First-principles data

- ZrO₂, polar orthorhombic phase (Pca21), biaxial strain +1% in the (111) film plane, domain-wall-free switching through Pbcm with oxygen anions penetrating the cation planes: r2SCAN+rVV10 (remark: not checked against measurements) ferroelectric switching barrier 141.1 meV per formula unit, switched charge density along c divided by two (P_s) 68.1 μC cm⁻², out-of-plane P_s 39.3 μC cm⁻²
- wurtzite-type AlN with yttrium substituted on 16.7% of the cation sites, +1% biaxially strained (0001) film, disorder represented by a single Al₄₀Y₈N₄₈ SQS, concerted polarization flip through the flat-layered hexagonal structure: r2SCAN meta-GGA (remark: not checked against measurements) ferroelectric switching barrier 340.8 meV per formula unit, energy of the switched state relative to the initial state, with the dopant sites unchanged 4.0 meV per formula unit
- wurtzite-type Al₀.₆₇Sc₀.₃₃N with gallium substituted on 8.33% of the cation sites, +3% biaxially strained (0001) film, disorder represented by a single Al₂₈Sc₁₆Ga₄N₄₈ SQS, concerted polarization flip through the flat-layered hexagonal structure: r2SCAN+rVV10 (remark: not checked against measurements) ferroelectric switching barrier 82.5 meV per formula unit, energy of the switched state relative to the initial state, with the dopant sites unchanged 2.9 meV per formula unit
- Y/Nb co-substituted Pca2₁ HfO₂ (Y on 3.12% of cation sites, Nb on 3.12% of cation sites), fully relaxed, one Hf₃₀YNbO₆₄ SQS, lowest unconstrained polarization switching pathway found for 32 f.u.: r2SCAN meta-GGA (remark: not checked against measurements) ferroelectric switching barrier 62.1 meV per formula unit